Simulation summary

Task: estimate the r²SCAN result for Pt3Bi2S2 [I2_13].
Answer: spin polarization of the current (negative for minority spin) 0.00 %, min. plasma freq. over all directions 3.02 eV, maximum plasma frequency over all directions 3.02 eV, resistivity scaling figure of merit ρ0 × λ 36.0 10⁻¹⁶ Ω m², best-axis resistivity scaling figure of merit ρ0 × λ 36.0 10⁻¹⁶ Ω m² and ρλ along the worst axis 36.0 10⁻¹⁶ Ω m²

Task: estimate the r²SCAN result for PtZn4 [P2_13].
Answer: spin polarization of the current (negative for minority spin) 0.00 %, min. plasma freq. over all directions 4.81 eV, maximum plasma frequency over all directions 4.81 eV, resistivity scaling figure of merit ρ0 × λ 17.7 10⁻¹⁶ Ω m², best-axis resistivity scaling figure of merit ρ0 × λ 17.7 10⁻¹⁶ Ω m² and ρλ along the worst axis 17.7 10⁻¹⁶ Ω m²

Task: estimate the r²SCAN result for Au5Si3 [Cmmm].
Answer: spin polarization of the current (negative for minority spin) 0.00 %, min. plasma freq. over all directions 1.70 eV, maximum plasma frequency over all directions 4.67 eV, resistivity scaling figure of merit ρ0 × λ 24.9 10⁻¹⁶ Ω m², best-axis resistivity scaling figure of merit ρ0 × λ 17.2 10⁻¹⁶ Ω m² and ρλ along the worst axis 99.1 10⁻¹⁶ Ω m²

Q: What does r²SCAN+rVV10 give for Cu2HgZn2 [I4/mmm]?
A: The spin polarization of the current (negative for minority spin) is 0.00 %, the rms Fermi velocity is 13.43 10⁵ m/s, the min. plasma freq. over all directions is 8.47 eV, the resistivity scaling figure of merit ρ0 × λ is 9.3 10⁻¹⁶ Ω m², the best-axis resistivity scaling figure of merit ρ0 × λ is 9.2 10⁻¹⁶ Ω m² and the ρλ along the worst axis is 9.5 10⁻¹⁶ Ω m².

Q: What does r²SCAN give for ordered Mg0.75Zn0.25Au [P4/mmm]?
A: The spin polarization of the current (negative for minority spin) is 0.00 %, the min. plasma freq. over all directions is 7.18 eV, the maximum plasma frequency over all directions is 8.29 eV, the resistivity scaling figure of merit ρ0 × λ is 10.3 10⁻¹⁶ Ω m², the best-axis resistivity scaling figure of merit ρ0 × λ is 9.5 10⁻¹⁶ Ω m² and the ρλ along the worst axis is 12.5 10⁻¹⁶ Ω m².

Q: What does r²SCAN give for Pd3Sb2Te2 [R-3m]?
A: The spin polarization of the current (negative for minority spin) is 0.00 %, the min. plasma freq. over all directions is 2.69 eV, the maximum plasma frequency over all directions is 4.30 eV, the resistivity scaling figure of merit ρ0 × λ is 18.9 10⁻¹⁶ Ω m², the best-axis resistivity scaling figure of merit ρ0 × λ is 15.6 10⁻¹⁶ Ω m² and the ρλ along the worst axis is 32.9 10⁻¹⁶ Ω m².

Q: What does r²SCAN give for Hf14Zr2C9 [R-3m]?
A: The spin polarization of the current (negative for minority spin) is 0.00 %, the min. plasma freq. over all directions is 1.79 eV, the maximum plasma frequency over all directions is 2.03 eV, the resistivity scaling figure of merit ρ0 × λ is 38.5 10⁻¹⁶ Ω m², the best-axis resistivity scaling figure of merit ρ0 × λ is 36.1 10⁻¹⁶ Ω m² and the ρλ along the worst axis is 44.4 10⁻¹⁶ Ω m².

Q: What does r²SCAN give for In3SiS4 [I-43m]?
A: The spin polarization of the current (negative for minority spin) is 0.00 %, the min. plasma freq. over all directions is 2.55 eV, the maximum plasma frequency over all directions is 2.55 eV, the resistivity scaling figure of merit ρ0 × λ is 31.3 10⁻¹⁶ Ω m², the best-axis resistivity scaling figure of merit ρ0 × λ is 31.3 10⁻¹⁶ Ω m² and the ρλ along the worst axis is 31.3 10⁻¹⁶ Ω m².

Q: What does r²SCAN give for AgTe4 [R-3m]?
A: The spin polarization of the current (negative for minority spin) is 0.00 %, the min. plasma freq. over all directions is 6.07 eV, the maximum plasma frequency over all directions is 7.14 eV, the resistivity scaling figure of merit ρ0 × λ is 11.6 10⁻¹⁶ Ω m², the best-axis resistivity scaling figure of merit ρ0 × λ is 9.8 10⁻¹⁶ Ω m² and the ρλ along the worst axis is 12.8 10⁻¹⁶ Ω m².

Q: What does r²SCAN give for Hf2CSe [P63/mmc]?
A: The spin polarization of the current (negative for minority spin) is 0.00 %, the min. plasma freq. over all directions is 2.65 eV, the maximum plasma frequency over all directions is 3.46 eV, the resistivity scaling figure of merit ρ0 × λ is 33.1 10⁻¹⁶ Ω m², the best-axis resistivity scaling figure of merit ρ0 × λ is 27.6 10⁻¹⁶ Ω m² and the ρλ along the worst axis is 55.3 10⁻¹⁶ Ω m².

Q: What does r²SCAN give for RbK4Ba [P-3m1]?
A: The spin polarization of the current (negative for minority spin) is -10 %, the min. plasma freq. over all directions is 1.17 eV, the maximum plasma frequency over all directions is 3.49 eV, the resistivity scaling figure of merit ρ0 × λ is 35.3 10⁻¹⁶ Ω m², the best-axis resistivity scaling figure of merit ρ0 × λ is 25.1 10⁻¹⁶ Ω m² and the ρλ along the worst axis is 189.5 10⁻¹⁶ Ω m².

Task: estimate the r²SCAN result for LiCu4Sn [F-43m].
Answer: spin polarization of the current (negative for minority spin) 0.00 %, min. plasma freq. over all directions 6.33 eV, maximum plasma frequency over all directions 6.33 eV, resistivity scaling figure of merit ρ0 × λ 8.8 10⁻¹⁶ Ω m², best-axis resistivity scaling figure of merit ρ0 × λ 8.8 10⁻¹⁶ Ω m² and ρλ along the worst axis 8.8 10⁻¹⁶ Ω m²

Q: What does r²SCAN give for ScTaB4 [P6/mmm]?
A: The spin polarization of the current (negative for minority spin) is 0.00 %, the min. plasma freq. over all directions is 3.76 eV, the maximum plasma frequency over all directions is 4.92 eV, the resistivity scaling figure of merit ρ0 × λ is 19.0 10⁻¹⁶ Ω m², the best-axis resistivity scaling figure of merit ρ0 × λ is 16.1 10⁻¹⁶ Ω m² and the ρλ along the worst axis is 29.7 10⁻¹⁶ Ω m².

Q: What does r²SCAN+rVV10 give for TaOF2 [P4/mmm]?
A: The spin polarization of the current (negative for minority spin) is 0.00 %, the rms Fermi velocity is 4.40 10⁵ m/s, the min. plasma freq. over all directions is 2.33 eV, the resistivity scaling figure of merit ρ0 × λ is 23.0 10⁻¹⁶ Ω m², the best-axis resistivity scaling figure of merit ρ0 × λ is 14.7 10⁻¹⁶ Ω m² and the ρλ along the worst axis is 32.3 10⁻¹⁶ Ω m².

Q: What does r²SCAN give for TiTaC2 [P4_2/mmc]?
A: The spin polarization of the current (negative for minority spin) is 0.00 %, the min. plasma freq. over all directions is 4.94 eV, the maximum plasma frequency over all directions is 6.31 eV, the resistivity scaling figure of merit ρ0 × λ is 10.5 10⁻¹⁶ Ω m², the best-axis resistivity scaling figure of merit ρ0 × λ is 9.5 10⁻¹⁶ Ω m² and the ρλ along the worst axis is 13.3 10⁻¹⁶ Ω m².

Task: estimate the r²SCAN result for YSbTe4 [Pm].
Answer: spin polarization of the current (negative for minority spin) 0.00 %, min. plasma freq. over all directions 0.15 eV, maximum plasma frequency over all directions 5.86 eV, resistivity scaling figure of merit ρ0 × λ 30.6 10⁻¹⁶ Ω m², best-axis resistivity scaling figure of merit ρ0 × λ 20.4 10⁻¹⁶ Ω m² and rms Fermi velocity 12.24 10⁵ m/s